When NbTa2Sr4LiO12 in I4/mmm, tetragonal is calculated with DFT (r2SCAN) (remark: doubtful: the cell and its end members may not have kept one structure), the energy of mixing from LiSr4Ta3O12 and LiSr4Nb3O12 in the Im-3m structure is -0.306 meV/atom.